First-principles data

crystal	system	functional	remark	result
amorphous InGaZnO₄ surface bearing 6.9 OH groups per nm²	reaction O-H* + HfCl4 → O-HfCl3* + HCl at a full inhibitor layer of aniline (bound by aniline + OH* → C6H6N* + H2O; 4.3 per nm²), less one molecule per cell,, simulation cell cross-section 1.16 nm²	r2SCAN+rVV10	not checked against measurements; one patch of a glass that a learned potential made; the slab has a lower form	E(separated products) − E(separated reactants) -0.30 eV
the gas-phase reaction Rh(Me-amd)(C2H4)2 + NH3 → Rh(NH2)(C2H4)2 + HMe-amd	Me-amd: N,N'-dimethylacetamidinato	transition-state theory on r2SCAN-D4//PBE0-D3(BJ)	not checked against measurements; the saddle lies below the separated products; the barrier from the reactants' complex may be much higher	log10 of the pseudo-first-order rate constant in s⁻¹ at 100 Pa of co-reactant and 200 °C -5.2; log10 of the pseudo-first-order rate constant in s⁻¹ at 100 Pa of co-reactant and 300 °C -2.8; log10 of the pseudo-first-order rate constant in s⁻¹ at 100 Pa of co-reactant and 400 °C -1.0